compound & theory & remark & site-to-site standard deviation of the effective correlation energy U at void-adjacent sites [eV] \\
\hline
(O₂)_i in amorphous In–Ga–Zn–O (In:Ga:Zn = 2:1:2) & HSE06 & a learned potential made the glass; not checked against measurements, and a related check on crystals missed & 0.41 \\
molecule of O₂ occupying an interstice in an amorphous oxide of Ga and Zn in the atomic ratio 5:1 & r2SCAN & a learned potential made the glass; not checked against measurements, and a related check on crystals missed & 0.33 \\